Computed values

Calculations on randomly placed H atoms on C sites in cubic CTa (Fm-3m) (12.0 defects per 100 lattice sites, i.e. 24% of the C sublattice) with PBEsol yield a shortest distance from H to the nearest H of 2.81 Å, a shortest distance from H to the nearest C of 2.93 Å, a shortest distance from H to the nearest Ta of 2.02 Å, a shortest distance from C to the nearest C of 3.04 Å, a shortest distance from C to the nearest Ta of 2.13 Å and a shortest distance from Ta to the nearest Ta of 3.02 Å.

Calculations on (Gd, Ta)-codoped t-HfO2 (P42/nmc) with dopants on 3.12% and 3.12% of cation sites, respectively (no applied stress, one SQS realization with cell contents Hf30GdTaO64) with HSE06 on r²SCAN+rVV10 geometries (remark: not checked against measurements; 4f levels left out) yield a calculated band gap (counting any defect levels) of 5.7 eV.

With HSE06 on r²SCAN+rVV10 geometries, we obtain for Ba-substituted polar orthorhombic ZrO2 with Ba on 3.12% of cation sites and 1.56% of the O sites vacant to compensate it ((111) film, +3% biaxial strain, one Zr31BaO63 SQS, lowest-barrier unconstrained switching path found, 32 f.u.) (remark: not checked against measurements) a switching barrier of 12.3 meV per formula unit.

Calculations on SiH4 on GaN(0001) where each top Ga atom carries either NH2 (three in four) or NH3 (one in four) (adsorbed without dissociation, 0.95/nm²) with RPBE-D3//r²SCAN+rVV10 (remark: not checked against measurements; the slab has an unscreened polarization field) yield an adsorption energy (negative if bound) of -0.21 eV.

With r²SCAN+rVV10, we obtain for a free-standing (011) film of 8 cation layers cut from polar orthorhombic (Pca21) HfO2 (polar axis c, 1×2 cell, with 1 × (F⁻ added on the positive face and O replaced by F on the negative face) per 74 Å² cell) (remark: not checked against measurements) an effective coordination number in cation layer 1 (counted from the polarization's positive face) of 5.7, an effective coordination number in cation layer 2 (counted from the polarization's positive face) of 6.5, an effective coordination number in cation layer 3 (counted from the polarization's positive face) of 6.4, an effective coordination number in cation layer 4 (counted from the polarization's positive face) of 6.7, an effective coordination number in cation layer 5 (counted from the polarization's positive face) of 6.5 and an effective coordination number in cation layer 6 (counted from the polarization's positive face) of 6.3.

Calculations on the reaction Sc* + 3 Hacac(g) → Sc vacancy holding 3 H + Sc(acac)3(g) at a top Sc atom (originally bonded to 5 O) on clean bixbyite Sc2O3(111) (surface unit cell of 1.67 nm²) with rev-vdW-DF2//r²SCAN+rVV10 (remark: r2SCAN+rVV10 missed its lab check on which materials etch; the last uptake includes an O atom's return to its site) yield an overall reaction energy per atom removed of -1.27 eV.

Calculations on the gas-phase dissociation TiF4(thf) → TiF4 + THF (thf: tetrahydrofuran) with r²SCAN-D4//ωB97X-D3(BJ) (remark: not checked against measurements) yield a bond dissociation energy at 0 K of 0.74 eV.

With HSE06 on r²SCAN+rVV10 geometries, we obtain for a 180° wall with an (010) wall plane in the polar o-phase (Pca2_1) of ZrO2 (with the tetragonal pattern reversed and the polar layers shifted by half a cell, at -3% biaxial strain across the polar axis) (remark: not checked against measurements) a calculated band gap (of a single domain, on the supercell's k-mesh) of 5.4 eV, a calculated band gap (with the walls, on the supercell's k-mesh) of 4.9 eV, a valence band edge relative to a single domain's of 0.49 eV and a conduction band edge relative to a single domain's of -0.01 eV.

Calculations on Br in place of one Al atom 5.8 Å below the Al-terminated RuAl(100) surface with rev-vdW-DF2 (remark: this method missed its lab check on pure metals) yield a substitution energy (Br taken from gaseous HBr minus ½ H2, Al returned to solid Al) of 4.32 eV.

With CCSD(T)//ωB97X-D3(BJ), we obtain for gaseous GaH2(NMe3) (name: dihydrido(trimethylamine)gallium) (remark: not checked against measurements) a vertical ionization energy of 6.31 eV, an adiabatic ionization energy of 5.30 eV, an adiabatic electron affinity of 0.48 eV and an anion vertical detachment energy of 1.05 eV.

With r²SCAN+rVV10, we obtain for RuO4 adsorbed on a full inhibitor layer of butyltrihydroxysilane (bound by Si(nBu)(OH)3 + H* → SiC4H11O2* + H2O; 2.8 per nm²), less one molecule per cell, on a-SiO2 (4.1 OH/nm²) (1.45 nm² surface unit cell) (remark: not checked against measurements; one patch of a glass that a learned potential made; the slab has a lower form) a molecular adsorption energy (negative if bound) of -0.74 eV.

Calculations on an O atom (bonded to 2 In, 1 Ga and 1 Zn; 3.03 Å from the defect) at interstitial H (charge -1; as H on metal; nearest metals Zn at 1.5 Å, Ga at 2.5 Å, Ga at 2.7 Å, In at 2.9 Å and Ga at 3.0 Å) in a-InGaZnO4 (cooling rate 3 K/ps) with HSE06 on r²SCAN geometries (remark: such values missed their lab check; a learned potential made the glass; usually not the lowest form at this charge; includes a lasting rearrangement of the glass) yield a quadrupole coupling C_Q of ¹⁷O of 2.79 MHz.

With rev-vdW-DF2, we obtain for Al(acac)I adsorbed on Al/Rh-terminated RhAl(110) (acac: acetylacetonate) (remark: a pose with a barely broken bond is lower; some starts fell apart, so it may be short-lived) a shortest bond from adsorbate Al to surface Rh of 2.37 Å, a shortest bond from adsorbate I to surface Rh of 2.85 Å, a longest C-C bond length within the adsorbate of 1.49 Å, a Al-O bond length within the adsorbate of 1.83 Å, a C-O bond length within the adsorbate of 1.30 Å and a Al-I bond length within the adsorbate of 2.70 Å.

With r²SCAN, we obtain for wurtzite ZnO with 25% Be on the cation sublattice ((0001) growth plane, +2% biaxial strain, disorder represented by a single quasi-random Zn36Be12O48 supercell) (remark: not checked against measurements) an electromechanical coupling kt² of 9.9 %.

With r²SCAN+rVV10, we obtain for a trivalent silicon defect (neighbors: 2 Ge + 1 Si) near the interface of Si-lattice-matched strained Si0.75Ge0.25(001) with a HfO2-on-SiO2 dielectric (0.6 Å into the Si0.75Ge0.25 from interface 4, the lower (001) face of Si0.75Ge0.25 against SiO2, total charge 0, reaction: Si• + H2O → Si-OH + H) (remark: one path at one site in one model; the released atom ends up bonded, not free; may include a change elsewhere in the stack; not checked against measurements) an energy of the initial state relative to the neutral dangling bond alone and H2O in the gas of -0.26 eV, an energy of the transition state relative to the neutral dangling bond alone and H2O in the gas of 0.86 eV and an energy of the final state relative to the neutral dangling bond alone and H2O in the gas of -0.35 eV.

With r²SCAN, we obtain for the Hf_In defect in InN a Bader charge of the Hf atom (defect charge +1) of 2.35 e.

With optB88-vdW//r²SCAN+rVV10, we obtain for the reaction AlMe3 → AlMe2* + Me* (AlMe3 = trimethylaluminium) at a full inhibitor layer of (dimethylamino)trimethylsilane (bound by SiMe3(NMe2) → SiC5H14N* + ½ H2; 1.9 per nm²) on clean ruthenium (0001) surface (1.57 nm² surface unit cell) (remark: not checked against measurements; from a constrained structure, not a true saddle; other bonds change too; the inhibitors move aside, over an unknown barrier; the top may be a constrained point on the way into the layer) a transition-state energy (relative to the separated reactants) of -0.49 eV.

Calculations on the reaction Mo(NtBu)2(NMe2)2 → Mo(NtBu)(NMe2)2* + NtBu* (Mo(NtBu)2(NMe2)2 = bis(tert-butylimido)bis(dimethylamido)molybdenum) at a full inhibitor layer of aniline (bound by aniline → C6H6N* + ½ H2; 2.6 per nm²) on clean molybdenum (110) surface (1.54 nm² periodic slab, gas held at 10 Pa) with transition-state theory on rev-vdW-DF2//r²SCAN+rVV10 (remark: not checked against measurements; from a constrained structure, not a true saddle; its electronic state is in doubt; the final products' energy is unknown; with estimated vibrations) yield a log10 of the net rate per site in s⁻¹, ignoring competing reactions (150 °C) of -84.1, a log10 of the net rate per site in s⁻¹, ignoring competing reactions (250 °C) of -69.2 and a log10 of the net rate per site in s⁻¹, ignoring competing reactions (350 °C) of -59.1.

Calculations on the HfCl3⁺ + OH + 2e⁻ channel in electron ionization of gas-phase HfCl3(OH) with r²SCAN-D4//ωB97X-D3(BJ) (remark: not checked against measurements) yield a thermochemical threshold energy at 0 K of 13.45 eV.

Calculations on a near-interface V_N in a pseudomorphic Al0.25Ga0.75N/GaN(0001) heterostructure (6.2 Å into GaN from interface 2, N-face GaN (000-1) / Al0.25Ga0.75N, 4-fold Ga coordination) with HSE06 (remark: one site in one model; shallow levels aren't counted) yield a stable charge with the Fermi level at the VBM of GaN of 3 e and a stable charge with the Fermi level at the CBM of GaN of -1 e.

With r²SCAN-D4//ωB97X-D3(BJ), we obtain for gaseous GeH3(NH2) (name: aminogermane) (remark: not checked against measurements) a vertical ionization energy of 9.51 eV and an adiabatic ionization energy of 8.88 eV.

Calculations on the gas-phase dissociation CClBrI⁻ → CClI⁻ + Br with ωB97M-V//ωB97X-D3(BJ) (remark: not checked against measurements) yield a dissociation energy at 0 K of 2.62 eV.

Calculations on the precursor complex in the gas-phase ligand metathesis of MoO2Br2 with AlI3 giving MoO2BrI and AlBrI2 (multiplicity = 1) with ωB97X-D3(BJ) yield a Al-Br distance (bond that the reaction forms) of 4.37 Å and a Al-Br Mayer bond order (bond that the reaction forms) of 0.00.

Calculations on a surface O atom (bonded to 2 Al, and to Al of the adsorbate; accepting an H bond from O; level with the adsorbate-free surface's top heavy atom; one of 2 alike) beside the adsorbed product of the step O-H* + O-AlEt2* → (O)2AlEt* + C2H6 (earlier: AlEt3 monomer binds at O-H and loses Et as C2H6) on hydroxylated α-Al2O3(0001) surface with 15.3 bridging OH groups per nm² (coverage = 0.73/nm2) with r²SCAN ΔSCF on r²SCAN+rVV10 geometries (remark: its lab check passed, but had no case like this; the product may have lower forms) yield a core-level O 1s binding energy (from the vacuum level of the adsorbate-free surface, calibrated to one measured line) of 533.91 eV, a core-level O 1s binding-energy shift (relative to the substrate's own line) of -0.33 eV, an initial-state part of the O 1s shift (relative to the substrate's own line) of -0.64 eV and a final-state (screening) part of the O 1s shift (relative to the substrate's own line) of 0.31 eV.

Calculations on anatase-type TiO2 containing 1 oxygen vacancy and 2 Ti-site Sc for every 8 formula units (relaxed to zero stress, lowest-energy configuration sampled, SG P1, axes as in ideal anatase, a ≤ b) with LDA (remark: not checked against measurements; the anatase cell is probably only metastable; the anatase cell is partly reconstructed) yield a lattice constant a of 3.460 Å, a lattice constant b of 3.621 Å, a lattice constant c of 10.562 Å, a volume per formula unit of 31.91 Å³ and a largest deviation of a cell angle from 90° of 14.8 degrees.

Calculations on the gas-phase dissociative ionization e⁻ + InMe2(SiH3) → InMe2 + SiH3⁺ + 2 e⁻ with ωB97M-V//ωB97X-D3(BJ) (remark: not checked against measurements) yield a thermochemical threshold energy at 0 K of 10.68 eV.

With PBEsol, we obtain for the Si adatom on Si-terminated ThSi2-type LaSi2(101) (top atoms shifted to the lowest form found in the cut's own cell) (remark: the same calculation in r2SCAN missed its lab check on pure metals' adatoms; a lower path may exist) a migration barrier (along [010]) of 0.35 eV, an activation energy of diffusion, formation plus migration (along [010], stoichiometric crystal at 300 °C) of 0.64 eV, a migration barrier (across [010]) of 0.95 eV, an activation energy of diffusion, formation plus migration (across [010], stoichiometric crystal at 300 °C) of 1.24 eV and a migration barrier counted from the lowest metastable state on its path (across [010]) of 0.52 eV.

Calculations on gaseous TiCpMe (name: (cyclopentadienyl)(methyl)titanium) with ωB97M-V//ωB97X-D3(BJ) (remark: not checked against measurements) yield a vertical ionization energy of 6.32 eV, an adiabatic ionization energy of 6.21 eV and a vertical electron affinity of 0.05 eV.

With PW6B95-D3(BJ)//ωB97X-D3(BJ), we obtain for the gas-phase reaction Al(CH3CH(CH3)O)(CH3)2 + cyclo[OSiH2OSiH2OSiH2OSiH2] → Al(OSiH2OSiH2OSiH2OSiH2CH3)(CH3CH(CH3)O)(CH3) (second reactant: a molecular model of a siloxane ring of four Si; surface modeled: silica) (remark: not checked against measurements; the new group bends back onto the metal, which a surface may not allow) a reaction enthalpy at 298 K of -144.5 kJ/mol.

Calculations on F_O in amorphous In-Ga-Zn-O (In:Ga:Zn = 1:4:1) (O site, d(O–Ga) = 1.85, 1.90, 2.13 Å and d(O–Zn) = 2.20 Å in the defect-free cell) with HSE06 (relaxed in HSE06) (remark: a learned potential made the glass; not checked against measurements; one site in one model) yield a reaction energy of filling the O vacancy (negative if favourable) (from ½F2, charge 0 when empty and +1 when filled, Fermi level at the conduction band minimum) of -4.21 eV and a reaction energy of filling the O vacancy (negative if favourable) (from ½F2, charge +2 when empty and +1 when filled, Fermi level at the conduction band minimum) of -4.43 eV.

With r²SCAN, we obtain for the B_i defect in diamond (C) (remark: the spin is unsure; a lower state may be missing) a unpaired electrons (charge +1) of 0.0.

With HSE06 on r²SCAN geometries, we obtain for a Ga atom (bonded to 4 O; 3.94 Å from the defect) at interstitial H (charge -1; as H on metal; nearest metals Zn at 1.7 Å, Ga at 1.7 Å, Zn at 3.1 Å, Ga at 3.2 Å and Zn at 3.2 Å) in amorphous GaZnO_x (Ga/Zn = 5/1) (remark: such values missed their lab check; a learned potential made the glass; usually not the lowest form at this charge; includes a lasting rearrangement of the glass) a quadrupole coupling C_Q of ⁷¹Ga of 16.4 MHz.